[r2SCANh] Mg₁₁RuW₁₂O₄₈ in P2, monoclinic: calculated band gap with spin-orbit coupling = 1.92 eV, density = 7.00 g/cm³, energy above competing phases = 32 meV/atom